Computed values

Formula, System, Method, Remark, Transition-state energy relative to the separated reactants [eV], Activation energy E_a referenced to the adsorbed state [eV]
a-HfO2 (F coverage: 6.7 nm⁻²), "reaction HfCl4 → HfCl4* (between the inhibitors) at a full inhibitor layer of aniline (bound by aniline → aniline*; 3.3 per nm²), less one molecule per cell,, cell footprint 1.19 nm²", HSE06-D3(BJ)//r2SCAN+rVV10, not checked against measurements; a lower path may exist; one patch of a glass that a learned potential made; the slab has a lower form; the top may be a constrained point on the way into the layer, -1.06, 0.59